{"compound": "B6As3PSb2", "space_group": "P1", "method": "HSE06", "remark": "doubtful: it includes the strain energy of another functional's geometry", "energy of mixing from B3As2Sb and B3P2Sb in the Imm2 structure [meV/atom]": 3.047}
{"compound": "B₆AsP₃Sb₂", "space_group": "P1, no. 1", "method": "r2SCAN+D3(BJ)-ATM", "remark": "doubtful: it includes the strain energy of another functional's geometry", "energy of mixing from B3As2Sb and B3P2Sb in the Imm2 structure [meV/atom]": 2.965}